formula; case; functional; remark; F 1s core-electron binding energy shift (ΔCEBE) relative to F bound to N in an isolated NF3 molecule [eV]
clean (001) face of HfO2 in the monoclinic phase; "F atom (bonded to N; one of 2 alike) of intact adsorbed NF3, surface coverage 0.95 nm⁻²"; PBEsol ΔSCF on r²SCAN+rVV10 geometries; "not checked against measurements; the surface is metastable, as it has a lower form; at best metastable, as a reacted form is lower; less sure, as electrons probably drifted into a level that the hole pulls down"; -0.43